According to optB86b-vdW on r2SCAN geometries, dissolved Nb in Re [P63/mmc] (remark: the same calculation in r2SCAN missed its lab check on differences between solutes) has an equilibrium activation energy of diffusion by vacancies, from its most stable site of 4.73 eV.

According to optB86b-vdW on r2SCAN geometries, Sb impurity in Cu [Fm-3m, #225] (remark: the same calculation in r2SCAN missed its lab check on differences between solutes) has an equilibrium activation energy of diffusion by vacancies, from its most stable site of 1.55 eV.

According to RPBE on r2SCAN geometries, dissolved Li in Os [P63/mmc] (remark: the same calculation in r2SCAN missed its lab check on differences between solutes) has an equilibrium activation energy of diffusion by vacancies, from its most stable site of 5.50 eV.

At the optB86b-vdW on r2SCAN geometries level, K impurity in W [Pm-3n, #223] (remark: the same calculation in r2SCAN missed its lab check on differences between solutes) shows an equilibrium activation energy of diffusion by vacancies, from its most stable site of 5.20 eV.

At the PBEsol on r2SCAN geometries level, Ag impurity in Hf [P63/mmc, #194] (remark: the same calculation in r2SCAN missed its lab check on differences between solutes) shows an equilibrium activation energy of diffusion by vacancies, from its most stable site of 3.13 eV.

At the DFT (r2SCAN) level, Os impurity in Zr [P63/mmc, #194] (remark: this method missed its lab check on differences between solutes) shows an equilibrium activation energy of diffusion by vacancies, from its most stable site of 3.12 eV.